crystal & system & functional & remark & result \\
\hline
Cl at the Σ5 (310)[001] symmetric tilt grain boundary in fcc Ir & most stable interstitial site, one solute atom per 0.94 nm² & DFT (r2SCAN) & this method missed its lab check & segregation energy from a substitutional site in bulk Ir (negative if bound) -1.39 eV \\
fluorine at the coincidence-lattice interface of iridium (111) with the titanium-terminated (111) face of TiN & substituting on the most open Ir site, one solute atom per 1.02 nm², matched at 16:13 surface cells, rotated by 13.9°, TiN strained by 0.8% and 0.8% & DFT (r2SCAN) & not checked against measurements; an idealized interface, with no sites tried inside the TiN; the solute relaxes over 1 Å off that site & segregation energy from a substitutional site in bulk Ir (negative if bound) -2.70 eV \\
F at the Ir/SiO2 coincidence phase boundary, (111) plane of Ir against the O-terminated (0001) plane of α-quartz SiO2 & areal solute density 1/0.83 nm⁻², commensurate 13:4 surface cells, θ = 13.9°, ε(SiO2) = -0.4%, -0.4% & RPBE & not checked against measurements; an idealized interface, with no sites tried inside the SiO2; the partner has distorted; a lower, rearranged form isn't counted & segregation energy from a substitutional site in bulk Ir (negative if bound) (most stable site) -3.70 eV \\
fluorine at the coincidence interface joining Ir(111) to a graphene bilayer & 1 solute atom/0.83 nm², supercell matching 13:16 surface cells, rotation θ = 13.9°, ε(graphene) = -0.5%, -0.5% & r²SCAN+rVV10 & not checked against measurements; an idealized interface, with no sites tried inside the graphene & segregation energy from a substitutional site in bulk Ir (negative if bound) (most stable site) -3.65 eV \\